Simulation summary

| Crystal | Method | Zr-Cl distance (new bond in the first product) [Å] | Zr-Cl Mayer bond order (new bond in the first product) | Hirshfeld charge on the Zr in the first product [e] | H-N distance (new bond in the second product) [Å] | H-N Mayer bond order (new bond in the second product) |
|---|---|---|---|---|---|---|
| gas-phase protonolysis Zr(N(CH3)2)4 + HCl → Zr(N(CH3)2)3Cl + HN(CH3)2 | ωB97X-D3(BJ) | 2.42 | 0.97 | 0.62 | 1.01 | 0.98 |